Simulation summary

According to HSE06, the (100) face of CuRh2W in I4/mmm (film thickness 9.6 Å) (remark: doubtful: it includes the strain energy of another functional's geometry) has an E_surf of 2.81 J/m2.
At the PBEsol level, GaRu4Zr3 in C2/m shows a volume per atom of 16.0 Å3/atom.
According to PET-MAD-S 1.6 (machine-learned potential), neutral Ca on the Se site (next to 3 Ca and 3 La) in La5Ca3Se8 in R-3m (32-atom supercell, referenced to the pure elements) has a defect formation energy of 7.41 eV.
At the r²SCAN level, a Mg-for-Ti substitution in Al2CuPt2CrTi2 in P-4m2 (site fraction 1/8) shows a unit-cell edge length a of 4.286 Å, a cell parameter along the c axis of 6.149 Å, a ⟨d⟩ from the doped site to its 8 NNs of 2.676 Å and a relative change in volume per atom of 0.164 %.